Calculated properties

Bi$_{4}$As$_{2}$Se$_{3}$ (space group P$\bar{3}$m1, no. 164) | r²SCAN | density: 7.60 g/cm³ | energy above the convex hull of competing phases: 24 meV atom⁻¹ | atomization energy per atom: 2.72 eV per atom | electronic density of states at the Fermi level N(E$_{F}$): 0.09 per eV per atom
InGd$_{3}$O$_{6}$ (space group R$\bar{3}$, no. 148) | HSE06 | calculated minimum vertical gap between the valence and conduction bands: 5.20 eV
Sc$_{2}$O$_{5}$Se (space group P2$_{1}$/c, no. 14) | HSE06 | calculated band gap: 5.8 eV
TiZn4 (space group I4/m), no spin | r²SCAN | density: 7.01 g/cm³ | atomization energy per atom: 2.15 eV per atom | electronic density of states at the Fermi level N(E$_{F}$): 0.712 per eV per atom